Au self-diffusion along the Σ7 (321)[-111] symmetric tilt grain boundary in fcc Au was studied in RPBE (remark: the same calculation in r2SCAN missed its lab check; may depend on the cell's width), where its Au self-interstitial E_m ∥ [1-45] equals 0.34 eV.